{"compound": "SrLaNiH₅", "space_group": "P2₁/m", "method": "r²SCAN", "density [g/cm³]": 4.94, "cohesive energy [eV/atom]": 3.36}
{"compound": "Li3Mg2Cu3Ge2Si", "space_group": "Imm2", "method": "r2SCAN+rVV10", "width of the clear window above the lowest plasmon [eV]": 0.00, "width of the hyperbolic range of photon energy [eV]": 0.00, "chroma C*": 26, "lightness L*": 56, "redness a*": -7, "yellowness b*": -25}
{"compound": "AgZn3", "space_group": "P-4m2", "method": "r²SCAN", "root-mean-square Fermi velocity [10⁵ m/s]": 12.16, "plasma frequency along a [eV]": 5.14, "plasma frequency along b [eV]": 5.14, "plasma frequency along c [eV]": 5.85}
{"compound": "CaH₂ (calcium hydride)", "space_group": "P4₂/mnm", "method": "HSE", "calculated least direct gap [eV]": 4.06}
{"compound": "Mg₃Bi₂ (magnesium bismuthide)", "space_group": "I4̄2d", "method": "HSE", "calculated least direct gap [eV]": 0.93}
{"compound": "CuCdBS3", "space_group": "Cc", "system": "(11-2) surface", "method": "r2SCAN+rVV10", "surface energy [J/m²]": 0.56}
{"compound": "CaPbSe₂", "space_group": "P4/mmm", "method": "strained cells' stresses (r2SCAN+rVV10)", "longitudinal modulus, as AMSET was given it [GPa]": 95}
{"compound": "MgZnSi₂P₄", "space_group": "P2₁", "method": "an optimally tuned hybrid (PBE-based, with a spin-orbit correction)", "calculated excess of the least direct gap over the band gap, by the optimally tuned hybrid [eV]": 0.00}
{"compound": "CsK₂P", "space_group": "Fm3̄m", "system": "(100) face", "method": "r2SCAN+rVV10", "work function [eV]": 1.88}
{"compound": "dolomite-type BaTi(BO3)2", "space_group": "R-3", "method": "r²SCAN", "net moment [μB per atom]": 0.00}
{"compound": "CuMg₅O₆", "space_group": "C2", "system": "temperature: 300", "method": "HSE", "remark": "without scattering by spins", "mean lattice thermal conductivity with one isotope of each element at 300 K by the Boltzmann equation in HSE06 [W/(m K)]": 18.36}
{"compound": "Ni2BeSi2", "space_group": "P-3m1", "method": "r²SCAN", "density [g/cm³]": 5.41, "energy above competing phases [meV/atom]": -22, "cohesive energy [eV/atom]": 4.96, "states at Fermi level [per eV per atom]": 0.21}